Computed values

Calculations on monoclinic CoPtGa2Te6 in P21/m with r2SCAN+rVV10 yield a ρ of 7.06 g/cm3, an E_compound − E_competing phases of 21 meV per atom, a cohesive energy of the solid of 3.56 eV/atom and a DOS at the Fermi level of 0.17 per eV per atom. With DFT-r2SCAN, we obtain for KOsBeH7 in P21 a ρ of 3.60 g/cm3, an E_compound − E_competing phases of -65 meV per atom and a cohesive energy of the solid of 3.16 eV/atom. With DFT-r2SCAN, we obtain for tetragonal W2Mn in P4/nmm a ρ of 15.56 g/cm3, a cohesive energy of the solid of 6.27 eV/atom and a DOS at the Fermi level of 0.84 per eV per atom. Calculations on Ca2Os2O7 in P3121 with DFT-r2SCAN yield a ρ of 7.06 g/cm3, an E_compound − E_competing phases of 5 meV per atom and a cohesive energy of the solid of 5.68 eV/atom. With r2SCAN+U, we obtain for monoclinic ScTi3O6 in C2 a ρ of 4.10 g/cm3 and an E_compound − E_competing phases of 15 meV per atom. Calculations on InTaO in Pmma with DFT-r2SCAN yield a ρ of 10.02 g/cm3, a cohesive energy of the solid of 5.81 eV/atom and a DOS at the Fermi level of 0.31 per eV per atom. Calculations on tetragonal BaB2C2 in I4/mcm with DFT-r2SCAN yield a ρ of 4.57 g/cm3, an E_compound − E_competing phases of 29 meV per atom and a cohesive energy of the solid of 6.23 eV/atom. Calculations on CrMn2GeC in Cmcm with DFT-r2SCAN yield a ρ of 6.82 g/cm3, an E_compound − E_competing phases of 36 meV per atom, a cohesive energy of the solid of 4.37 eV/atom and a DOS at the Fermi level of 0.40 per eV per atom. With DFT-r2SCAN, we obtain for orthorhombic Y3Rh2Ge in Cmcm a ρ of 6.89 g/cm3, an E_compound − E_competing phases of 67 meV per atom, a cohesive energy of the solid of 5.39 eV/atom and a DOS at the Fermi level of 0.71 per eV per atom. With DFT-r2SCAN, we obtain for orthorhombic VWSn2 in Pmma a ρ of 8.51 g/cm3, an E_compound − E_competing phases of 74 meV per atom, a cohesive energy of the solid of 4.79 eV/atom and a DOS at the Fermi level of 0.37 per eV per atom. With DFT-r2SCAN, we obtain for Sc5Co2Pd4Sn2Sb3 in I-4m2 a ρ of 7.18 g/cm3, an E_compound − E_competing phases of 4 meV per atom, a cohesive energy of the solid of 4.65 eV/atom and a DOS at the Fermi level of 0.22 per eV per atom. Calculations on hexagonal Nb4P3N in P-6m2 with r2SCAN+rVV10 yield a ρ of 6.78 g/cm3, an E_compound − E_competing phases of 104 meV per atom, a cohesive energy of the solid of 6.41 eV/atom and a DOS at the Fermi level of 0.29 per eV per atom. Calculations on orthorhombic Cu5BeTe8Cl8 in Ibam with optB86b-vdW yield a ρ of 4.87 g/cm3 and an E_compound − E_competing phases of 23 meV per atom. With r2SCAN+rVV10, we obtain for MgMo3Co4Ge4 in I-42m a ρ of 7.98 g/cm3 and a cohesive energy of the solid of 4.86 eV/atom. With DFT-r2SCAN, we obtain for monoclinic BaMoS3 in P21/m a ρ of 4.06 g/cm3, an E_compound − E_competing phases of 79 meV per atom and a cohesive energy of the solid of 4.78 eV/atom. Calculations on monoclinic YBiCo2Se5 in Pm with r2SCAN+rVV10 yield a ρ of 6.23 g/cm3, an E_compound − E_competing phases of 61 meV per atom and a cohesive energy of the solid of 4.18 eV/atom.